Simulation summary

formula  symmetry  theory  G [GPa]  modulus of elasticity [GPa]  lab value
NbOI₃  C2  r2SCAN+rVV10  11  27  -
Mg2TaN3  P21/c  PBEsol  142  338  -
lithium indium hafnium sulfide (LiInHfS₄)  P4₁22  r2SCAN+rVV10  25  65  -
EuMn₂AsN  Cmcm  r²SCAN  57  137  -
PbCuZn₇Co₁₅S₃₂  R3m  r²SCAN  60  152  -
TbZnAsO  P4/nmm  r²SCAN  41  107  -
TlAl₇Cr₇SnSb₈O₄₈  C2  r2SCAN+U  106  276  -
NaBaZrSbO₆  R3  r²SCAN  97  239  -
NiAl₃Si₂O₁₀  Pnn2  r²SCAN  88  221  -
ScSi  Pnma  r²SCAN  80  192  -
RbIr₄GaAl₂Ge  P4/nmm  r2SCAN+rVV10  36  87  -
iron oxide (Fe₂O₃)  C2/c  r2SCAN+U  68  180  Fe2O3 (hematite, R-3c): shear modulus = 91 GPa (298 K, isotropic average), Young's modulus = 275 GPa
sodium tantalum nitride (NaTaN₂)  R3  r²SCAN  28  70  -
Hf₃TaNi₄InSn₃  P4̄m2  r²SCAN  85  214  -
Ni3Ga3Pb  P-3m1  r²SCAN  33  85.2  -
Pd-Ag compound PdAg₇  Fm3̄m  r²SCAN  35  95  -